| Compound | Space group | Case | Functional | Remark | Result |
|---|---|---|---|---|---|
| monoclinic HfO₂ | P2₁/c, no. 14 | Sn dopant on a Hf site paired with a N interstitial defect, q = -1, 3-fold coordinated O site, host O–Hf bond lengths 2.04–2.14 Å | r2SCAN meta-GGA | - | Bader effective charge of an individual O atom at a distance of 3.1 Å from the defect center -1.34 e; Bader effective charge of an individual Hf atom at a distance of 3.4 Å from the defect center 2.65 e; mean Bader charge per atom for 2 O atoms lying 3.4 Å from the defect center -1.33 e; Bader effective charge of an individual Hf atom at a distance of 3.6 Å from the defect center 2.65 e; mean Bader charge per atom for 2 O atoms lying 3.6 Å from the defect center -1.33 e; Bader effective charge of an individual O atom at a distance of 5.2 Å from the defect center -1.30 e |
| α-cristobalite SiO2(101) with 4.9 single silanols per nm² | - | surface O atom (bonded to Si, and to Hf of the adsorbate; 0.3 Å below the adsorbate-free surface's top heavy atom) beside the adsorbed product of the step O-HfCl3* + glycol → O-HfCl2(OCH2CH2OH)* + HCl (earlier: HfCl4 binds at O-H and loses Cl as HCl), coverage 0.61 per nm² | r²SCAN on r²SCAN+rVV10 geometries | the product may have lower forms | Bader effective charge of oxygen in the ground state -1.44 e; Bader charge of O with the core hole (hole charge included) -0.82 e |
| clean α-Al₂O₃(0001) | - | surface O atom (bonded to 2 Al, and to C of the adsorbate; 0.2 Å above the adsorbate-free surface's top heavy atom) beside intact adsorbed CF3COOH, surface coverage 0.73 nm⁻² | r²SCAN on r²SCAN+rVV10 geometries | at best metastable, as a reacted form is lower; a bond of the surface opens | Bader effective charge of oxygen in the ground state -1.36 e; Bader charge of O with the core hole (hole charge included) -0.81 e |
| GaAs(110) with coadsorbed OH and H, one on each first-layer Ga and As atom, respectively | - | O atom (in ClMoO2; bonded to Mo; one of 2 alike) of the adsorbed product of the step O-H* + MoO2Cl2 → O-MoO2Cl* + HCl, surface coverage 0.74 nm⁻² | r²SCAN on r²SCAN+rVV10 geometries | the surface is metastable, as it has a lower form; the product may have lower forms; less sure, as electrons probably drifted into a level that the hole pulls down | Bader charge of O with the core hole (hole charge included) -0.57 e; gain in QTAIM electron population of the adsorbate due to the core hole (exaggerates the charge transfer) 0.35 |
| wurtzite ZnO | P63mc | Au on Zn's site, charge +1 | r2SCAN meta-GGA | - | mean Bader charge per atom for 2 O atoms lying 2.0 Å from the defect center -1.10 e; mean Bader charge per atom for 2 O atoms lying 2.1 Å from the defect center -1.10 e; Bader effective charge of an individual O atom at a distance of 2.5 Å from the defect center -1.25 e; mean Bader charge per atom for 4 Zn atoms lying 3.0 Å from the defect center 1.27 e; Bader effective charge of an individual Zn atom at a distance of 3.1 Å from the defect center 1.27 e; Bader effective charge of an individual O atom at a distance of 3.3 Å from the defect center -1.27 e |
| ZnGaInO₄ | P2/m, no. 10 | O vacancy paired with a H interstitial defect, Ga and Zn ordered in rows, charge +1, on the O site with 2 Ga at 1.88 to 2.15 Å and 2 Zn at 1.97 Å, atom: O with 2 Ga at 1.87 to 1.96 Å and 2 Zn at 2.05 to 2.20 Å, 2.6 Å from the defect | r2SCAN meta-GGA | - | ground-state partial charge on oxygen from Bader analysis -1.29 e; change in O Bader charge relative to the perfect crystal 0.01 e |
| clean m-ZrO₂(001) | - | surface O atom (bonded to 2 Zr; 0.2 Å below the surface's top heavy atom; one of 8 alike) | r²SCAN on r²SCAN+rVV10 geometries | the surface is metastable, as it has a lower form | Bader effective charge of oxygen in the ground state -1.28 e; Bader charge of O with the core hole (hole charge included) -0.78 e; highest minus lowest initial-state O 1s core-level shift (CLS) among like atoms 0.06 eV |
| amorphous Al₂O₃ film with TiN(001) top and bottom electrodes and 5.2 × 10¹⁴ cm⁻² of extra oxygen | - | O atom (bonded to 1 Ti at 1.79 Å and 2 Al at 1.93 to 1.97 Å; 3.0 Å from the defect's centre; 1.9 Å into the amorphous Al2O3 from the electrode's outer plane) at O on N's site (in the electrode's outer plane) in a stack | r2SCAN meta-GGA | one small model of the interface; the stack has a lower, rebuilt form | Bader atomic charge QB(O) in the electronic ground state -1.39 e; number of electrons gained by the core-ionized atom in bands within ~1 eV of EF 0.00 |
| Ru(0001), with a quarter layer of O in hcp hollows (2×2) | - | surface O atom (bonded to Ru, and to 2 Si of the adsorbate; 1.1 Å above the adsorbate-free surface's top heavy atom) beside reacted Si2H6 (split into 2 × SiH2 (on O and Ru) and 2 × H (on Ru)), coverage 0.99 per nm² | r²SCAN on r²SCAN+rVV10 geometries | other products may be lower | Bader effective charge of oxygen in the ground state -1.56 e; Bader charge of O with the core hole (hole charge included) -0.97 e |
| uncovered (110) face of molybdenum | - | O atom (in C5O5W; bonded to C, and to 3 Mo of the surface) of the adsorbed product of the step W(CO)6 → W(CO)5* + CO*, surface coverage 0.89 nm⁻² | r²SCAN on r²SCAN+rVV10 geometries | the product may have lower forms | Bader effective charge of oxygen in the ground state -1.18 e; Bader charge of O with the core hole (hole charge included) -0.78 e; gain in QTAIM electron population of the adsorbate due to the core hole (exaggerates the charge transfer) 0.80 |
| bare (110) face of RuAl | - | O atom (in C5CrO5; bonded to C, and to Ru of the surface; one of 2 alike) of reacted Cr(CO)6 (split into C5CrO5 (on Al and Ru) and CO (on Al and Ru)), surface coverage 1.00 nm⁻² | r²SCAN on r²SCAN+rVV10 geometries | other products may be lower | Bader effective charge of oxygen in the ground state -1.10 e; Bader charge of O with the core hole (hole charge included) -0.74 e; gain in QTAIM electron population of the adsorbate due to the core hole (exaggerates the charge transfer) 0.88 |